{"compound": "amorphous InGaZnO4", "system": "O atom (bonded to 1 In, 1 Ga and 2 Zn; 3.66 Å from the defect) at interstitial H (charge +1; as a hydroxyl; nearest metals Zn at 2.4 Å, Ga at 2.5 Å, In at 2.8 Å, In at 2.9 Å and Zn at 2.9 Å)", "method": "LAK on r2SCAN geometries", "remark": "such values missed their lab check; a learned potential made the glass; includes a lasting rearrangement of the glass", "quadrupole coupling C_Q of ¹⁷O [MHz]": -1.79}